DFT results

crystal & symmetry & case & functional & E$_{vac}$ − E$_{VBM}$ [eV] & experiment \\
\hline
zirconium osmium platinum antimonide Zr$_2$OsPtSb$_2$ & I$\bar{4}$2d, no. 122 & (110) facet & r2SCAN meta-GGA & 4.12 & - \\
type-II clathrate Si & Fd$\bar{3}$m, no. 227 & (111) facet & r2SCAN meta-GGA & 4.71 & Si (phase not stated): ionisation energy = 5.15 eV (single crystal, (111) face, cleaved 2x1 surface; work function plus Fermi level position) \\
calcium indium telluride CaIn$_4$Te$_3$ & I4/mcm, no. 140 & (110) facet & r2SCAN meta-GGA & 4.09 & - \\
potassium iron sulfide KFeS$_2$ & C2/m, no. 12 & (20$\bar{1}$) facet & r2SCAN meta-GGA & 4.62 & - \\
hafnium titanium oxide HfTiO$_4$ & P2/c, no. 13 & (11$\bar{1}$) facet & r2SCAN meta-GGA & 7.52 & - \\
gadolinium gold oxide GdAu$_3$O$_6$ & R$\bar{3}$, no. 148 & (02$\bar{2}$1) facet & r2SCAN meta-GGA & 6.22 & - \\
rubidium copper selenide RbCu$_3$Se$_2$ & R$\bar{3}$m, no. 166 & (11$\bar{2}$3) facet & r²SCAN+rVV10 & 3.43 & - \\
calcium magnesium telluride Ca$_2$MgTe$_3$ & P2/m, no. 10 & (201) facet & r²SCAN+rVV10 & 4.95 & - \\
Rb$_2$WO$_3$(TeO$_3$) & R3m, no. 160 & (11$\bar{2}$0) facet & r2SCAN meta-GGA & 6.40 & - \\
Sc2Ge2O7 & Fd-3m & (100) surface & r²SCAN+rVV10 & 6.59 & - \\
Ag3TaS4 & I-42m & (001) surface & r²SCAN+rVV10 & 6.01 & - \\
AgMgF5 & Imma & (011) surface & r2SCAN meta-GGA & 8.79 & - \\
ZnThF6 & R-3m & (10-14) surface & r2SCAN meta-GGA & 8.69 & - \\
InNbO3 & R-3 & (0001) surface & r2SCAN meta-GGA & 4.64 & - \\
rubidium rhenium oxide Rb$_3$ReO$_5$ & P$\bar{3}$, no. 147 & (11$\bar{2}$0) facet & r2SCAN meta-GGA & 4.14 & - \\
magnesium zirconium oxide Mg$_2$Zr$_7$O$_{16}$ & P$\bar{1}$, no. 2 & (1$\bar{1}$0) facet & r2SCAN meta-GGA & 6.97 & - \\
8H-SiC & - & (11$\bar{2}$0) facet & r2SCAN meta-GGA & 5.64 & SiC (cubic, F-43m): ionisation energy = 7 eV (photoemission threshold) \\
scandium titanium oxide Sc$_2$Ti$_2$O$_7$ & C2/m, no. 12 & (111) facet & r2SCAN meta-GGA & 6.93 & - \\
yttrium indium telluride YInTe$_3$ & Fddd, no. 70 & (001) facet & r2SCAN meta-GGA & 5.45 & - \\
CrThAsO$_6$ & P$\bar{3}$1c, no. 163 & (10$\bar{1}$2) facet & r²SCAN+U & 5.31 & - \\
Be$_2$AlPSe$_2$ & P6$_3$mc, no. 186 & (10$\bar{1}$0) facet & r2SCAN meta-GGA & 5.73 & - \\
HgNiO3 & R-3 & (0001) surface, no spin & r²SCAN+U & 6.10 & - \\
Ba$_2$GeO$_4$ & P2$_1$/c, no. 14 & (001) facet & r2SCAN meta-GGA & 4.43 & - \\
PH$_4$Br & P4/nmm, no. 129 & (100) facet & r²SCAN+rVV10 & 6.03 & - \\
nickel niobium oxide NiNb$_2$O$_6$ & P4$_2$/mnm, no. 136 & (110) facet & r²SCAN+U & 7.00 & - \\
ZnN$_2$O$_2$F$_4$ & Pmmn, no. 59 & (100) facet & r²SCAN+rVV10 & 6.08 & - \\
TlRuI3 & Pnma & (001) surface & r²SCAN+rVV10 & 4.59 & - \\
potassium sodium zinc arsenide KNaZn$_2$As$_2$ & P$\bar{3}$m1, no. 164 & (0001) facet & r²SCAN+rVV10 & 2.43 & - \\
tin selenide Sn$_2$Se$_3$ & Pnma, no. 62 & (001) facet & r²SCAN+rVV10 & 5.25 & - \\
Zn$_2$GaGeI$_3$ & Pmm2, no. 25 & (010) facet & r2SCAN meta-GGA & 6.33 & - \\
Cs3Al3OSe4S & P-1 & (100) surface & r2SCAN meta-GGA & 4.64 & - \\
sodium gallium molybdenum oxide NaGaMo$_3$O$_8$ & P6$_3$mc, no. 186 & (10$\bar{1}$0) facet & r²SCAN+U & 4.94 & - \\